Crystal  Space group  System  Functional  Remark  Result  experiment
WMo₃S₆Se₂  Cm  -  r²SCAN+D3(BJ)  -  lattice constant a 25.64 Å; lattice constant b 3.201 Å; lattice constant c 5.541 Å; density 6.135 g/cm³; mean distance to the nearest neighbour 2.420 Å; β of the conventional cell 102.0 °  -
nickel disilicide  Fm-3m  external pressure of 3 GPa  PBE  -  lattice constant a 5.408 Å; density 4.823 g/cm³; mean distance to the nearest neighbour 2.342 Å; shortest distance from Si to its first shell of neighbours 2.342 Å; longest distance from Si to its first shell of neighbours 2.342 Å; change in volume -1.995 %  NiSi2 (cubic, Fm-3m) at ambient pressure: density 4.8 g/cm³ (calculated from X-ray lattice constants); NiSi2 (fluorite, Fm-3m) at ambient pressure: a = 5.39 Å
CrTi₂HfN₄  Pmmm  (001) in-plane biaxial strain of -2%  PBEsol  -  lattice constant a 2.965 Å; lattice constant b 4.209 Å; lattice constant c 6.034 Å; density 8.429 g/cm³; mean distance to the nearest neighbour 2.064 Å; shortest distance from Ti to its first shell of neighbours 2.049 Å  -
ordered W₀.₅Mo₀.₅N  P-3m1  external pressure of 4 GPa  PBE  -  lattice constant a 2.843 Å; lattice constant c 5.734 Å; density 12.74 g/cm³; mean distance to the nearest neighbour 2.176 Å; shortest distance from Mo to its first shell of neighbours 2.185 Å; longest distance from Mo to its first shell of neighbours 2.185 Å  -
TiNbO₄  I-4m2  (001) in-plane biaxial strain of +2.4%  PBEsol  -  lattice constant a 3.995 Å; lattice constant c 9.175 Å; density 4.645 g/cm³; mean distance to the nearest neighbour 1.996 Å; shortest distance from O to its first shell of neighbours 1.994 Å; longest distance from O to its first shell of neighbours 2.020 Å  -
TaNb₂CN₂  Imm2  (010) in-plane biaxial strain of -2%  PBE  -  lattice constant a 3.066 Å; lattice constant b 4.446 Å; lattice constant c 9.425 Å; density 10.52 g/cm³; mean distance to the nearest neighbour 2.170 Å; shortest distance from N to its first shell of neighbours 2.193 Å  -
ordered Hf₀.₅Zr₀.₅  P-6m2  external pressure of 3 GPa  PBEsol  -  lattice constant a 3.140 Å; lattice constant c 5.027 Å; density 10.43 g/cm³; mean distance to the nearest neighbour 3.099 Å; shortest distance from Zr to another atom 3.099 Å  -
frankdicksonite (barium fluoride)  -  +1.6% uniaxial strain parallel to [111]  PBE  doubtful  lattice constant a 6.252 Å; mean distance to the nearest neighbour 2.699 Å; shortest distance from Ba to its first shell of neighbours 2.699 Å  unstrained BaF2 (CaF2 type (C1), Fm-3m): a = 6.18 Å